Simulation summary

subsurface interstitial N under the Rh(110) surface (1.6 N atoms/nm², most stable site 2.15 to 4.3 Å deep) was studied in rev-vdW-DF2, where its height of N above the clean surface's top atoms equals -3.87 Å, its distance from N to the nearest Rh equals 1.99 Å and its Bader charge of N equals -0.83 e.

Within rev-vdW-DF2, N substituting for one Ir atom at a depth of 3.8 Å in Ir(100) (off-site relaxation of N) (remark: the real surface reconstructs, unlike this one) is found to have a height of N above the clean surface's top atoms of -3.17 Å, a displacement of N from the lattice site of 1.04 Å, a distance from N to the nearest Ir of 1.99 Å, a Bader charge of N of -0.69 e and a largest displacement of a host atom of 0.06 Å.

the Si-terminated (112) slab of tetragonal MoSi2 with N substituted at one Si site 0.5 Å below the surface (off-site relaxation of N) was studied in rev-vdW-DF2 (remark: metastable, as a structure with a displaced host atom lies over 1 eV lower), where its height of N above the clean surface's top atoms equals -1.09 Å, its displacement of N from the lattice site equals 1.01 Å, its distance from N to the nearest Si equals 1.77 Å, its distance from N to the nearest Mo equals 2.12 Å, its Bader charge of N equals -1.58 e and its largest displacement of a host atom equals 0.37 Å.